Computed values

crystal & space group & system & method & remark & result \\
\hline
a-Si₃N₄ with an areal density of 4.3 per nm² for NH₂ and 4.3 per nm² for NH & - & Mo(CO)6 adsorbed on a full inhibitor layer of 2,2,6,6-tetramethyl-3,5-heptanedione (enol) (bound by Hthd + NH2* → C11H19O2* + NH3; 1.7 per nm²), A = 1.16 nm², P = 10 Pa & transition-state theory on r²SCAN+rVV10 & not checked against measurements; one patch of a glass that a learned potential made; the slab has a lower form; with estimated vibrations & log10 of the equilibrium fractional coverage by the intact molecule, ignoring reactions (250 °C) -9.2 \\
bare W(110) & - & reaction [C2H3O2]* + Ru(tmm)(CO)3 → [C2H3O2]Ru(tmm)(CO)2* + CO (Ru(tmm)(CO)3 = tricarbonyl(trimethylenemethane)ruthenium) at a full inhibitor layer of acetic acid (bound by AcOH → C2H3O2* + ½ H2; 7.4 per nm²), less one molecule per cell,, 1.48 nm² cell, gas at 10 Pa & transition-state theory on rev-vdW-DF2//r²SCAN+rVV10 & not checked against measurements; a lower path may exist; an unconfirmed saddle; with estimated vibrations & log10 of the rate constant of the reaction from the adsorbed state in s⁻¹ (250 °C) -10.5 \\
amorphous 1:3:2 indium-gallium-zinc oxide & - & O atom (bonded to 2 In, 1 Ga and 1 Zn; 3.31 Å from the defect) at interstitial H (charge -1; as a hydroxyl; nearest metals Zn at 2.2 Å, Ga at 2.5 Å, Ga at 2.7 Å, In at 2.8 Å and Ga at 3.0 Å) & DFT (r2SCAN) & not checked against measurements; a learned potential made the glass; it may ionize in a larger cell; metals trap two of the electrons, and in HSE06 such forms are almost never as stable as charge +1; includes a lasting rearrangement of the glass; without the cell's charged background, about 0.2 eV higher per unit of positive charge; with the core hole its sign may differ & initial-state O 1s binding-energy shift (relative to its element's mean in the defect-free film) -0.02 eV; initial-state O 1s binding-energy shift (relative to the same atom without the defect) 0.09 eV \\
gas-phase dissociative electron attachment e⁻ + Ta(tBu)Cl4 → Ta(tBu)Cl3⁻ (rearranged) + Cl & - & - & r²SCAN-D4//ωB97X-D3(BJ) & not checked against measurements & thermochemical threshold energy at 0 K 2.49 eV \\
hexagonal La2O3 & P-3m1 & vanadium (V, which isn't a vacancy) on La's site & r²SCAN with HSE06 band edges & less sure for a partly filled d or f shell; r2SCAN misplaces the host's 4f levels; the host's gap may be too narrow; this method missed its lab check & transition level above valence band (-1/-2) 4.63 eV; transition level below conduction band (-1/-2) 0.65 eV \\
the gas-phase reaction ZnCl(OiPr) → ZnCl + OiPr & - & - & a collision-limit estimate on ωB97M-V//PBE0-D3(BJ) & not checked against measurements; unsure, as CCSD(T) disagrees & log10 of an upper bound on the high-pressure rate constant in s⁻¹ (200 °C) -20.0; log10 of an upper bound on the high-pressure rate constant in s⁻¹ (300 °C) -13.2; log10 of an upper bound on the high-pressure rate constant in s⁻¹ (400 °C) -8.5 \\
hydrogenated amorphous silicon, with 10% H (modelled as H12Si108) & - & one Ar atom, at one cell's lowest site, centred 2.31 Å from the nearest atom of the undisturbed glass, closest contact Ar to H 2.47 Å & rev-vdW-DF2 on r²SCAN+rVV10 geometries & not checked against measurements; a learned potential made the glass & solution energy (from the free gas, negative if bound) 0.11 eV \\
H2 adsorbed on Si-terminated tetragonal WSi2(112) & - & - & r²SCAN+rVV10//rev-vdW-DF2 & the same calculation in rev-vdW-DF2 missed its lab check on binding energies & harmonic free energy of adsorption at 10 Pa (200 °C) 0.62 eV; harmonic free energy of adsorption at 10 Pa (300 °C) 0.75 eV; harmonic free energy of adsorption at 10 Pa (400 °C) 0.88 eV \\
amorphous SiO₂ film surface with an areal OH density of 4.1/nm² & - & reaction O-H* + MoO2Br2 → O-MoOBr2(OH)*, surface cell area 1.45 nm² & HSE06-D3(BJ)//r²SCAN+rVV10 & not checked against measurements; one patch of a glass that a learned potential made; the slab has a lower form & reaction energy (from the separated reactants to the adsorbed products) -0.34 eV \\
Mo(PF₃)₄/Mo(110) adsorption system & - & - & r²SCAN+rVV10//rev-vdW-DF2 & the same calculation in rev-vdW-DF2 missed its lab check & formation energy (against Mo(s), HF(g), PH3(g) and H2(g)) -10.91 eV \\
dissociation of adsorbed Ru(cyclo[CCHCHCHCH])(C₂H₅)(CO)₂ into Ru(C₂H₅)(CO)₂* and cyclo[CCHCHCHCH]* on Ru(101̄5) & - & - & harmonic transition-state theory on r²SCAN+rVV10//rev-vdW-DF2 & the same calculation in rev-vdW-DF2 missed its lab check on barriers & log10 of the forward rate constant in s⁻¹ (200 °C) 3.8; log10 of the forward rate constant in s⁻¹ (300 °C) 5.6; log10 of the forward rate constant in s⁻¹ (400 °C) 6.8; log10 of the backward rate constant in s⁻¹ (300 °C, per site at unit coverages) -2.4 \\
gaseous MoO2(acac) & - & name: (acetylacetonato)dioxomolybdenum & ωB97M-V//ωB97X-D3(BJ) & - & change in the cation's energy on relaxing from the neutral's geometry -0.55 eV \\
Ir & Fm3̄m & oxygen atoms inserted at random interstitial positions, 12.0 for every 100 atomic sites of the perfect crystal & DFT (PBEsol) & - & shortest distance from O to the nearest O 2.48 Å; shortest distance from O to the nearest Ir 1.92 Å; shortest distance from Ir to the nearest Ir 2.43 Å \\
amorphous 2:3:1 indium-gallium-zinc oxide & - & Ga atom (bonded to 4 O; 3.73 Å from the defect) at interstitial H (charge -1; as a hydroxyl; nearest metals Ga at 2.4 Å, In at 2.6 Å, Ga at 2.6 Å, In at 3.0 Å and Zn at 3.1 Å) & HSE06 on r²SCAN geometries & such values missed their lab check; a learned potential made the glass; metals trap two of the electrons, and in HSE06 such forms are almost never as stable as charge +1 & quadrupole coupling C_Q of ⁷¹Ga -15.6 MHz \\
hydrogenated amorphous silicon carbonitride (SiCN:H) with 39% H (modelled as Si36N22C28H54) & - & one Ar atom, at one cell's bottleneck, in a ring of 12 Si, 5 C and 7 N atoms, centred 1.4 Å from the nearest atom of the undisturbed glass, closest contact Ar to H 2.29 Å & r²SCAN+rVV10 & the glass is a bond-switching model & length of the hop over the barrier 6.8 Å; largest net move of an atom of the glass in the hop over the barrier 0.3 Å; barrier of that single hop from its shallower side (at coarser settings) 1.80 eV; barrier of that single hop from its deeper side (at coarser settings) 2.00 eV \\
an O vacancy near the interface of amorphous SiO2 on amorphous InGaZnO4 & - & 0.8 Å into the amorphous InGaZnO4 from interface 1, total charge +2, reaction: among the atoms of H in the O vacancy + H on a nearby anion, a step that breaks In-O, Zn-O, Zn-O, O-H and Si-H and forms Ga-O, In-O, Zn-O, O-H and Si-H & DFT (r2SCAN) & one path at one site in one model; a more direct path may be much lower; more than one step, with one saddle converged; not checked against measurements & reverse barrier 0.85 eV \\
hydroxylated monoclinic HfO2(-111), with 2.3 terminal OH and 2.3 bridging OH per nm² & - & C atom (in C3H5O2; bonded to 3 H and C) of reacted EtCOOH (split into C3H5O2 (on Hf) and H (on O)), coverage 0.76 per nm² & r²SCAN+rVV10 & other products may be lower & bond length C-H 1.09 Å; bond length C-C 1.52 Å; height above the adsorbate-free surface's top heavy atom 2.3 Å \\
Ti(CH₃CH(CH₃)O)4/SiH₄ thermal ALD process for TiSi₂ on Si-terminated TiSi₂(111) (C54 phase) & - & doses: 10 Pa for 2 s then 100 Pa for 10 s, with 5 s purges & a mean-field microkinetic model on rev-vdW-DF2 (worse than guessing on published processes) & this model missed its lab check; the model has no sink for the precursor's carbon, so any that stays limits growth; saturation is unsure, as dense layers rebuild the surface; no growth of TiSi2, with solid SiC favoured; that may be false, as this functional puts deposition too far uphill & net Si growth per cycle (200 °C) 0.00 atoms/nm²; net Ti growth per cycle (200 °C) 0.00 atoms/nm²; net Si growth per cycle (300 °C) 0.00 atoms/nm²; net Ti growth per cycle (300 °C) 0.00 atoms/nm²; net Si growth per cycle (400 °C) 0.00 atoms/nm²; net Ti growth per cycle (400 °C) 0.00 atoms/nm² \\
bare Ru(0001) versus methylated amorphous SiO2 (a model of SiOCH), with 2.8 Si-CH3 and 1.4 OH per nm² & - & initial uptake of (1-ethyl-1,4-cyclohexadiene)(ethylbenzene)ruthenium after the inhibitor acetylacetone (enol) (100 Pa; a layer with a one-molecule gap in each cell wherever it stays), precursor at 10 Pa & transition-state theory on r²SCAN+rVV10 (no better than guessing on published processes) & this method missed its lab check on sticking probabilities; first steps on ideal surfaces, not a film's selectivity; one patch of a glass that a learned potential made; the limits are for a further step that takes 1 s or no time; the slab may have a lower form; this approach missed its lab check on selectivity; uptake on Ru(0001) is rough; uptake on SiOCH may be too low & lower limit of log10 of the uptake rate on Ru(0001) over that on SiOCH (150 °C) -4.9; lower limit of log10 of the uptake rate on Ru(0001) over that on SiOCH (250 °C) -3.5; lower limit of log10 of the uptake rate on Ru(0001) over that on SiOCH (350 °C) -2.6; upper limit of log10 of the uptake rate on Ru(0001) over that on SiOCH (150 °C) -2.8; upper limit of log10 of the uptake rate on Ru(0001) over that on SiOCH (250 °C) 0.6; upper limit of log10 of the uptake rate on Ru(0001) over that on SiOCH (350 °C) 2.2 \\
the reaction Al(N(CH3)2)I* → Al(N(CH3)2)* + I* on Al-terminated γ-TiAl(110) & - & - & RPBE//rev-vdW-DF2 & the saddle has no imaginary mode on a rigid slab & activation barrier from the adsorbed reactant 0.79 eV \\
reaction of adsorbed H₂O with adsorbed Br to form adsorbed HBr and adsorbed OH on the Si-terminated (112) surface of MoSi₂ in the tetragonal structure & - & - & harmonic transition-state theory on r²SCAN+rVV10//rev-vdW-DF2 & the same calculation in rev-vdW-DF2 missed its lab check on barriers; a lower minimum lies just before the saddle & log10 of the forward rate constant in s⁻¹ (200 °C, per site at unit coverages) 9.5; log10 of the forward rate constant in s⁻¹ (300 °C, per site at unit coverages) 9.8; log10 of the forward rate constant in s⁻¹ (400 °C, per site at unit coverages) 10.1 \\
perovskite compound CaZrO₃ & - & +2% biaxial strain in the (110) film plane, Pnma symmetry & r²SCAN+rVV10 & not checked against measurements & mean bond length of Ca 2.449 Å; shortest bond of Ca 2.327 Å; effective coordination number of Ca 6.2; largest displacement of Ca from its ideal site 0.32 Å; mean bond length of Zr 2.105 Å; shortest bond of Zr 2.089 Å \\
the gas-phase dissociation GeH3Cl → GeH2Cl + H & - & - & CCSD(T)//ωB97X-D3(BJ) & not checked against measurements & bond dissociation energy at 0 K 3.56 eV \\
GaP & F4̄3m & (111) CTB, periodic rotation twins 34 Å apart, stretched equally by 2% along both in-plane directions & HSE06 on r²SCAN geometries & not checked against measurements & theoretical band gap without the fault 1.994 eV \\